- V2CoNiSi8 (C2/m): MACE-MPA-0 (machine-learned potential) atomic volume 14.0 A^3/atom
- TaNbC2 (P4/mmm): DFT (PBEsol) atomic volume 11.0 A^3/atom
- Zr₃WO₈ (P4̄m2, tetragonal): r2SCAN+D3(BJ) atomic volume 10.8 A^3/atom
- FeTi₂S₄ (C2/m, monoclinic): MACE-MPA-0 (machine-learned potential) atomic volume 15.8 A^3/atom
- Sr4Ca4Sn3Ge (Pm): vdW-DF-C09 atomic volume 32.7 A^3/atom
- Y3Ag3PbSi2 (P-6): DFT (PBE) atomic volume 21.7 A^3/atom
- CaMg₃Se₄ (Pm3̄m, cubic): DFT (PBEsol) atomic volume 21.7 A^3/atom
- Zr₂SnGeO₈ (I4̄2m, tetragonal): rigid-ion Morse (force field) atomic volume 11.0 A^3/atom
- SnSi₃GeC₅ (C222₁, orthorhombic): GFN1-xTB (tight binding) atomic volume 11.8 A^3/atom
- GeSi₅ (Imm2, orthorhombic): GFN1-xTB (tight binding) atomic volume 22.4 A^3/atom
- PdNiGe2 (Pmn21): DFT (PBEsol) atomic volume 14.7 A^3/atom
- ordered AlSb₀.₅As₀.₅ (P4̄m2, tetragonal): DFT (PBE) atomic volume 26.7 A^3/atom
- ordered TaSe₀.₅S₁.₅ (P3m1, trigonal): PBE+D3(BJ) atomic volume 19.1 A^3/atom
- SnSi₁₁ (Pmm2, orthorhombic): PET-MAD-S 1.6 (machine-learned potential) atomic volume 21.2 A^3/atom
- AgCrTe₂ (P3̄m1, trigonal): PET-OMat-S (machine-learned potential) atomic volume 24.1 A^3/atom
- Cs₂PbCdCl₆ (P4/mmm, tetragonal): r2SCAN meta-GGA atomic volume 32.9 A^3/atom